DFT results

Calculations on AgAu7CuSn2 in Cm (-0.75% uniaxial strain along [100]) with HSE06 yield a density of states within about 0.4 eV of the Fermi level of 0.268 states/eV per atom, an energy relative to the unstrained cell of 0.066 meV/atom and a uniaxial stress, positive in tension of -0.181 GPa.
With PBEsol, we obtain for Cr₂CaO₅ in P2₁/m, monoclinic (remark: not the ground state) a density of states within about 0.4 eV of the Fermi level of 0.470 states/eV per atom, a spin polarisation near the Fermi level of 0.34 % and a largest spin moment on one atom of 1.518 μB.
With r2SCAN+rVV10, we obtain for TaV2WTe8 in Imm2 (on the lattice of TaNb2WTe8) a density of states within about 0.4 eV of the Fermi level of 0.453 states/eV per atom, a spin polarisation near the Fermi level of 27.33 % and a largest spin moment on one atom of 1.435 μB.
With r2SCAN+SOC, we obtain for W₁₂AlNb₂ in I4/m, tetragonal (applied [110]–[001] shear of +1.5%) a density of states within about 0.4 eV of the Fermi level of 0.511 states/eV per atom.